DFT results

## Al3SbAs2 in P-3m1, P3m1 order with 33% unlike pairs
SevenNet-0 (machine-learned potential) results
configurational energy relative to the ordered P-3m1 structure containing 33% unlike pairs: 2.046 meV/atom

## trigonal Y3As2Bi in P-3m1, #164, P3m1 site ordering, fraction of unlike pairs = 17%
MS-PBEl results
remark: doubtful: it includes the strain energy of another functional's geometry
configurational energy relative to the ordered P-3m1 structure containing 33% unlike pairs: -1.645 meV/atom

## Sn3SeTe2 in P-3m1, P3m1 order with 17% unlike pairs
HSE06 results
remark: doubtful: it includes the strain energy of another functional's geometry
configurational energy relative to the ordered P-3m1 structure containing 33% unlike pairs: -0.199 meV/atom

## Sr2MgTe3 in P-3m1, P3m1 order with 33% unlike pairs
MS2 results
remark: doubtful: it includes the strain energy of another functional's geometry
configurational energy relative to the ordered P-3m1 structure containing 33% unlike pairs: 0.002 meV/atom

## trigonal KFr2I3 in P-3m1, #164, P3m1 site ordering, fraction of unlike pairs = 33%
CAM-B3LYP results
remark: doubtful: it includes the strain energy of another functional's geometry
configurational energy relative to the ordered P-3m1 structure containing 33% unlike pairs: 0.016 meV/atom